Simulation summary

We ran dielectric-dependent range-separated hybrid r2SCAN on the Ga adatom defect in free-standing monolayer WSe2 (2H phase) (remark: such values missed their lab check) and found that its transition level ε(0/+1) measured from the VBM is 1.73 eV, its transition level ε(0/+1) measured down from the CBM is 0.84 eV and its charge-state transition energy E(+1/0) on the absolute vacuum scale is -4.03 eV.

When antimony incorporated on the aluminum sublattice (Sb(Al)) in Ga3AlP4 in P-43m, no. 215 (an ordered alloy) is calculated with HSE06, the transition level ε(+1/+2) measured from the VBM is 1.23 eV, the transition level ε(+1/+2) measured down from the CBM is 1.06 eV, the transition level ε(0/+1) measured from the VBM is 1.57 eV and the transition level ε(0/+1) measured down from the CBM is 0.71 eV.

When zinc incorporated on the antimony sublattice (Zn(Sb)) in orthorhombic antimony trisulfide (on the 4c site with 6 S neighbours at a mean 2.84 Å) is calculated with DD-RSH-CAM (remark: this method missed its lab check), the transition level ε(−1/+1) measured from the VBM is 0.61 eV and the transition level ε(−1/+1) measured down from the CBM is 1.20 eV.

We ran HSE06 on fluorine at an interstitial site (F(i)) in MgZn7Se8 in F-43m, no. 216 (an ordered alloy) (remark: a lower state may be missing; the host's gap may be too narrow; this method missed its lab check) and found that its transition level ε(−1/+1) measured from the VBM is 0.59 eV and its transition level ε(−1/+1) measured down from the CBM is 1.90 eV.

When boron incorporated on the gallium sublattice adjacent to iron incorporated on the gallium sublattice (B(Ga)–Fe(Ga)) in wurtzite gallium nitride (in its lowest form at each charge) is calculated with r²SCAN (remark: not checked against measurements), the transition level ε(−1/0) measured from the VBM is 2.30 eV, the dε(0/-1)/dP, referenced to the VBM is 14 meV/GPa and the pressure coefficient of the energy separation from the (0/-1) level up to the CBM is 22 meV/GPa.

When Lu on Hf's site next to Nb on Hf's site in monoclinic HfO2 in P21/c (in its lowest form at each charge) is calculated with HSE06 (remark: its two charges lie on unlike sites or axes; not checked against measurements), the transition level ε(−1/0) measured from the VBM is 4.01 eV, the dε(0/-1)/dP, referenced to the VBM is 14 meV/GPa and the pressure coefficient of the energy separation from the (0/-1) level up to the CBM is -14 meV/GPa.

We ran r²SCAN on phosphorus incorporated on the aluminum sublattice (P(Al)) in 2H-aluminum nitride (net spin 0 μB at charge +2 and 1 μB at charge +1) (remark: one charge is never the lowest (negative U); this method missed its lab check) and found that its transition level ε(+1/+2) measured from the VBM is 4.05 eV and its transition level ε(+1/+2) measured down from the CBM is 0.85 eV.

When aluminum incorporated on the silicon sublattice adjacent to a silicon-on-nitrogen antisite (Al(Si)–Si(N)) in β-silicon nitride in P6_3/m, no. 176 (on the N site with 3 Si neighbours at a mean 1.73 Å, net spin 0 μB at charge 0 and 1 μB at charge -1, in a metastable form at charge -1) is calculated with DD-r2SCAN (remark: one charge is never the lowest (negative U); the pair isn't bound at some charges), the transition level ε(−1/0) measured from the VBM is 4.77 eV and the transition level ε(−1/0) measured down from the CBM is 2.18 eV.

When interstitial N next to interstitial O in diamond cubic Si in Fd-3m (net spin 0 μB at charge +1 and 1 μB at charge 0) is calculated with r²SCAN (remark: one charge is never the lowest (negative U); this method missed its lab check), the transition level ε(0/+1) measured from the VBM is 0.76 eV and the transition level ε(0/+1) measured down from the CBM is 0.01 eV.

We ran HSE06 on Pt adatom on freestanding monolayer 1T-PtS2 (remark: at one charge the adatom has sunk in, nearly as a split interstitial; the defect holds the carrier little better than the perfect sheet does; the carrier is lower when delocalised; such values missed their lab check) and found that its transition level ε(−2/−1) measured from the VBM is 3.26 eV, its transition level ε(−2/−1) measured down from the CBM is -0.57 eV and its charge-state transition energy E(-1/-2) on the absolute vacuum scale is -3.76 eV.

When palladium incorporated on the germanium sublattice (Pd(Ge)) in cristobalite-like germanium diselenide in I-42d, no. 122 is calculated with DD-RSH-CAM (remark: less sure for a partly filled d or f shell; a charge may not be stable), the transition level ε(+2/+3) measured from the VBM is 0.12 eV, the transition level ε(+2/+3) measured down from the CBM is 2.74 eV, the transition level ε(−3/−2) measured from the VBM is 2.77 eV and the transition level ε(−3/−2) measured down from the CBM is 0.08 eV.

When tin incorporated on the gallium sublattice adjacent to a gallium monovacancy (Sn(Ga)–V(Ga)) in cubic gallium arsenide (net spin 2 μB at charge 0 and 1 μB at charge -1) is calculated with HSE06, the transition level ε(−1/0) measured from the VBM is 0.30 eV and the transition level ε(−1/0) measured down from the CBM is 1.05 eV.